| crystal | symmetry | functional | largest site-resolved magnetic moment [μB] | saturation magnetic polarisation Js [T] | absolute spin polarisation at the Fermi level [%] | ferromagnetic stabilization energy relative to the lowest competing magnetic order [meV per magnetic atom] |
|---|---|---|---|---|---|---|
| orthorhombic FeCo3Ge | #63 | r²SCAN | 3.02 | 1.54 | 37 | 111 |